Calculated properties

Task: estimate the r2SCAN ΔSCF on r2SCAN+rVV10 geometries result for a C atom (in C12H33HfN4, which has no bond to the surface; bonded to 3 H and N; C-N 1.45 Å; one of 3 alike) of reacted Hf(NEtMe)4 (turned into C12H33HfN4 (with H from the slab, with no bond to the surface)) on H/Ru(0001) (1 ML, fcc hollow) (adsorbed at an areal density of 0.63/nm²) (remark: its lab check passed, but had no case like this; other products may be lower; the hole is probably overscreened in this small cell; a charge-transfer final state, so the main line may lie higher).
Answer: C 1s core-level binding energy relative to EF (calibrated against one experimental peak) 287.15 eV

Q: What does a mean-field microkinetic model on RPBE//rev-vdW-DF2 (worse than guessing on published processes) give for thermal atomic layer deposition of rhodium on the Rh(100) surface with [Rh(C2H4)2(acac)] followed by O3 and then H2 (doses: 10 Pa for 2 s then 100 Pa for 10 s then 100 Pa for 10 s, with 5 s purges, acac: acetylacetonate) (remark: this model missed its lab check; the model has no sink for the precursor's carbon, so any that stays limits growth; saturation is unsure, as dense layers rebuild the surface; no growth of Rh; that may be false, as this functional puts deposition too far uphill)?
A: The net growth per cycle (GPC) of Rh at 100 °C is 0.018 atoms/nm², the net growth per cycle (GPC) of Rh at 200 °C is 0.014 atoms/nm² and the net growth per cycle (GPC) of Rh at 300 °C is 0.012 atoms/nm².

Q: What does ωB97X-D3(BJ) give for the gas-phase reaction H2O + SiCl(OSiH3)3 → HCl + Si(OH)(OSiH3)3 (second reactant: a molecular model of a chloride; surface modeled: silica)?
A: The ΔS_rxn at 298 K and 1 bar is 1.9 J/(mol K).

Q: What does r2SCAN+rVV10 give for a freestanding (10-10)-oriented film of wurtzite AlN (P63mc, 6 cation layers thick) (1 La_Al in a bare 3×2 cell of 92 Å², dopants in the first cation layer) (remark: not checked against measurements)?
A: The layer-resolved mean bond-vector change on doping, cation layer 1 from the dopant side is 0.11 Å, the layer-resolved mean bond-vector change on doping, cation layer 2 from the dopant side is 0.02 Å, the layer-resolved mean bond-vector change on doping, cation layer 3 from the dopant side is 0.00 Å, the layer-resolved mean bond-vector change on doping, cation layer 4 from the dopant side is 0.00 Å, the layer-resolved mean bond-vector change on doping, cation layer 5 from the dopant side is 0.00 Å and the layer-resolved mean bond-vector change on doping, cation layer 6 from the dopant side is 0.00 Å.

Task: estimate the DD-r2SCAN result for the (Fe(Ga)–Al(Ga)) defect complex in α-GaN (overall spin moment 5 μB when the defect charge is 0, 4 μB when it is -1) (remark: such barriers missed their lab check, and real ones can be far lower).
Answer: electron capture barrier Eb (classical, CCD, initial charge state q = 0) 0.00 eV and Marcus barrier height for electron trapping at the defect with charge 0 0.00 eV

Q: What does PBEsol give for the band of the Si-O stretch of O bonded to Hf and Si (mixed with the Si-O stretch of OH bonded to Si; the lower in wavenumber of 2 such; one mode per cell) at the reacting site before the step (O)2Hf(NEtMe)2* + H2O → (O)2Hf(NEtMe)(OH)* + HNEtMe (earlier: Hf(NEtMe)4 binds at O-H and loses NEtMe as HNEtMe, then the grafted group loses NEtMe as HNEtMe to another O-H) on OH-terminated amorphous SiO2 (4.1 OH nm⁻²) (cell area 1.5 nm²) (remark: one small patch, and a learned potential made the glass)?
A: The mean bond length ⟨r⟩ of the stretching bonds is 1.609 Å.

Q: What does G0W0@ωB97X-D3(BJ)//ωB97X-D3(BJ) give for gaseous IrMe(CO)4 (name: tetracarbonyl(methyl)iridium) (remark: not checked against measurements)?
A: The binding energy of occupied level 7, counted from the highest, with levels of like energy grouped is 16.6 eV, the binding energy of occupied level 8, counted from the highest, with levels of like energy grouped is 16.6 eV, the binding energy of occupied level 9, counted from the highest, with levels of like energy grouped is 17.2 eV, the binding energy of occupied level 10, counted from the highest, with levels of like energy grouped is 19.2 eV, the binding energy of occupied level 11, counted from the highest, with levels of like energy grouped is 19.8 eV and the binding energy of occupied level 12, counted from the highest, with levels of like energy grouped is 22.0 eV.

Task: estimate the DD-PBE0 on HSE06 geometries result for the (P(Si)–N(O)) defect complex in zircon (ZrSiO4) (charge -1, spin 1/2, about C1 symmetry, nucleus: Zr with 8 O at 2.20 to 2.32 Å, with the most spin) (remark: this charge is never the stable one).
Answer: spin density integrated over the atom's Voronoi cell 0.725 electrons

Task: estimate the r2SCAN molecular dynamics result for the recoil ejection of NH from the surface of β-Si3N4 (0001) face with 6.0 F/nm² plus 6.0 NH/nm² (kick 25° from the outward normal at a random open azimuth to the group NH as a whole, which has 2 N-Si bonds to the surface and whose N lies 1.32 Å below the highest atom, 1.50 nm² cell at 0 K, one trajectory after a recoil of 11.47 eV).
Answer: normal kinetic energy of NH at 63.46 fs 1.78 eV

Q: What does PBEsol on r2SCAN geometries give for Al_i in amorphous W2N (seeded in the largest open-volume sites and relaxed, site-averaged) (remark: not checked against measurements; a learned potential made the glass; the glass settled further at some sites; an estimate, as the glass settled further at some sites)?
A: The solution energy referenced to bulk Al is -0.26 eV.

Q: What does rev-vdW-DF2 give for the band of the antisymmetric C-H stretch of CH3 bonded to C (2 modes per cell) at the reacting site after the step Si-H* + Ru(EtCp)(dmpd) → Si-Ru(EtCp)* + Hdmpd (dmpd = 2,4-dimethylpentadienyl) on dimerized Si(100) slab (2×1 reconstruction, one terminal H per dimer atom) (cell area 1.2 nm²) (remark: not checked against measurements; the product may have lower forms)?
A: The IR intensity per cell with the field normal to the surface is 4.1 km/mol.

Q: What does DD-r2SCAN give for the (Va(O)–S(O)) defect complex in β-Ga2O3 (first O site 3-coordinate by Ga, mean 1.91 Å, second O site 3-coordinate by Ga, mean 1.87 Å, spin-only moments 1 μB (charge +1) and 0 μB (charge 0), charge +1 in a higher-lying local minimum) (remark: one charge is never the lowest (negative U); such barriers missed their lab check, and real ones can be far lower)?
A: The electron capture barrier Eb (classical, CCD, initial charge state q = +1) is 0.37 eV and the Marcus barrier height for electron trapping at the defect with charge +1 is 0.43 eV.

Task: estimate the r2SCAN+rVV10 result for the reaction 1/2 Br2(g) → Br(surface) on Br-covered Mo(100) at a coverage of 15.2 Br atoms/nm², starting from the clean surface (0.79 nm² surface cell) (remark: this method missed its lab check; a rebuilt layer, which a real surface needn't reach; r2SCAN+rVV10's magnetism here may be an artefact).
Answer: cumulative average reaction energy up to this coverage, starting from zero -1.96 eV and average ΔE of reaction over the coverage range from 10.1 per nm² to the present coverage -0.60 eV

Q: What does binary-encounter-Bethe (BEB) theory on Hartree-Fock orbitals with an ωB97M-V threshold give for gaseous IrI(CO) (name: carbonyliodoiridium) (remark: not checked against measurements; a ground state's spin is unsure)?
A: The k_ion (Maxwellian electrons, kBT = 2 eV) is 7.2e-16 m³/s and the k_ion (Maxwellian electrons, kBT = 3 eV) is 4.7e-15 m³/s.

Task: estimate the HSE06 result for the point defect Si(i) in cubic In2O3 (in the q = +4 charge state).
Answer: Si–O distance to the 2 nearest O neighbors 1.62 Å, stretching force constant between silicon and each of its 2 nearest oxygen atoms 27.1 eV/Å², distance from Si to each of its 3rd to 4th closest O neighbors 1.64 Å and Si–O bond-stretching force constant k (3rd–4th closest O atoms) 22.7 eV/Å²

Q: What does RPBE + transition-state theory with a kT/h prefactor give for a near-interface Ge dangling bond with three Ge back-bonds at Al2O3/Ge(001) (0.6 Å into the Ge from interface 2, the lower (001) face of Ge against Al2O3, total charge 0, reaction: Ge-H → bare Ge + H in a nearby bond) (remark: one path at one site in one model; not checked against measurements)?
A: The log₁₀ of the forward reaction rate (s⁻¹) including zero-point energy at 125 °C is -6.1, the log₁₀ of the forward reaction rate (s⁻¹) including zero-point energy at 400 °C is 1.9, the base-10 logarithm of the reverse rate constant (s⁻¹) including zero-point energy at 125 °C is 6.2 and the base-10 logarithm of the reverse rate constant (s⁻¹) including zero-point energy at 400 °C is 9.1.

Q: What does r2SCAN give for an O atom (bonded to 1 In and 2 Ga; 3.01 Å from the defect) at an O vacancy with one H 4.3 Å away (charge -1; as H on metal; the missing O was bonded to 1 In and 2 Ga; the metals nearest to the vacant site are Ga at 1.6 Å, Ga at 1.7 Å, In at 1.8 Å, Ga at 2.7 Å and Ga at 4.2 Å) in amorphous In-Ga-O with In:Ga = 1:1 (remark: such values missed their lab check; a learned potential made the glass; metals trap two of the electrons, and in HSE06 such forms are almost never as stable as charge +1)?
A: The nuclear quadrupole coupling constant C_Q of ¹⁷O is 5.54 MHz and the asymmetry parameter η of the electric field gradient tensor is 0.25.

Q: What does LAK on r2SCAN geometries give for an O atom (bonded to 4 Zn at 1.96 to 2.16 Å) in amorphous In-Zn-O with In:Zn = 1:5 (undefected host, quenched structure no. 4) (remark: such values missed their lab check; a learned potential made the glass)?
A: The nuclear quadrupole coupling constant C_Q of ¹⁷O is 2.11 MHz.

Q: What does r2SCAN on HSE06 geometries give for C on N's site next to interstitial H in h-BN (P63/mmc) (at the measured lattice, charge -1, spin 1/2, about C3v symmetry, nucleus: B with 2 N at 1.45 Å and 1 C at 1.51 Å, 2.16 Å from the atom with the most spin, mean of 3 alike) (remark: this charge is never the stable one)?
A: The e²qQ/h for ¹¹B is 4.00 MHz and the spin density integrated over the atom's Voronoi cell is 0.069 electrons.

Q: What does r2SCAN give for Nb substituting for Zr in amorphous ZrB2 (average over sites) (remark: not checked against measurements; a learned potential made the glass)?
A: The energy of substitution with Nb and Zr chemical potentials taken from the bulk elements is 0.45 eV.

Task: estimate the r2SCAN result for the (N(i)–As(Si)) defect complex in 4H-SiC (lowest-energy structure taken separately for each charge) (remark: the pair may not be bound; not checked against measurements).
Answer: relaxation volume in charge state +2 with the Fermi level at the valence band maximum 13.2 Å^3, trace of the relaxation volume tensor for q = +2, EF at the CBM 13.9 Å^3, rate of change of the formation energy with equibiaxial tensile strain in (001), charge +2, Fermi level at the top of the valence band -428 meV/%, rate of change of the formation energy with uniaxial-stress tensile strain along [100], q = +2, Fermi energy at the valence band edge, lowest value over orientations -218 meV/% and maximum strain derivative of the defect formation energy over orientations, uniaxial tension along [100], charge state +2, Fermi level at the VBM -77 meV/%

Task: estimate the r2SCAN result for β-Ga2O3 (space group C2/m) doped with 3.2×10²¹ cm⁻³ V (8.33% substitution on the Ga sublattice) (neutral dopant in a periodic supercell, site coordinated by 6 O, undoped r2SCAN lattice parameters, without SOC) (remark: not checked against measurements).
Answer: average energy of the lowest majority-spin V d-like level in the conduction band referenced to the VBM 3.47 eV, minimum energy of the lowest spin-majority V d level in the CB, measured from the valence band maximum 3.41 eV, top of the lowest V d level for majority spin inside the conduction band, VBM-referenced 3.54 eV, occupation of the lowest majority-spin V d state in the CB 0.0 % and share on V of the lowest majority-spin V d level in the conduction band 86 %

Q: What does HSE06 ΔSCF on r2SCAN geometries give for an O atom (neighbours Ga at 1.88 Å (which has 6 O), In at 2.20 Å (5 O), In at 2.25 Å (6 O), In at 2.26 Å (6 O); 2.52 Å from the defect) at interstitial H (charge -1; as H on metal; nearest metals In at 1.8 Å, In at 1.9 Å, In at 3.0 Å, In at 3.1 Å and In at 3.1 Å) in amorphous In-Ga oxide (In:Ga = 3:1) (remark: not checked against measurements; a learned potential made the glass; usually not the lowest form at this charge; without the cell's charged background, about 0.2 eV higher per unit of positive charge)?
A: The O 1s binding energy relative to the average for oxygen in the defect-free film is -0.47 eV.

Task: estimate the r2SCAN+rVV10//rev-vdW-DF2 result for the decomposition of Al(CH3)3* to Al(CH3)2* + CH3* on F-covered Al/Ir-terminated IrAl(110) at 9.8 F/nm² (surface cell area 1.02 nm²) (remark: the same calculation in rev-vdW-DF2 missed its lab check on clean surfaces' barriers; the surface itself rearranges; an adsorbed state may be short-lived; the layer rearranges into a higher form than its reference, and a lower one may exist; the layer has a lower arrangement that the search missed; the search may have missed a lower arrangement of the layer; may include a further rebuilding of the surface; an earlier saddle may be higher).
Answer: reverse activation energy relative to the separately adsorbed products 0.54 eV